DFT results

LaAlGa2S6 (P4/mmm); SevenNet-l3i5 (machine-learned potential) (remark: without LO-TO splitting); highest zone-center phonon 366 cm-1
GeSeSnTe (#160); DFT (PBEsol) (remark: doubtful); hole mass (harmonic mean over directions) 0.187 m_e
GaIn3Se2Te2 (#8), uniaxial strain ∥ [100]: -0.5%; DFT-LDA; energy relative to the unstrained cell 0.051 meV/atom; uniaxial stress, positive in tension -0.114 GPa
IrO4W (#113); DFT (PBE); volume 11.4 Å³/atom